Crystal & Symmetry & System & Functional & Result \\
\hline
layered LiCoO2 & R-3m & +0.75% biaxial strain in the (0001) plane & GGA-PBEsol & computed smallest valence-to-conduction band gap at the same k-point 1.000 eV \\
cubic AlCu₂Li & Fm3̄m & on the lattice of LiAg2Al & GGA-PBEsol & average DOS within approximately ±0.2 eV of the Fermi level 0.314 states/eV per atom; average electron speed at the Fermi level 10.43 10⁵ m/s; G_Hill 25.36 GPa; Young's modulus E in the Hill approximation 59.99 GPa; single-crystal elastic constant C11 45.63 GPa; single-crystal elastic constant C12 24.46 GPa \\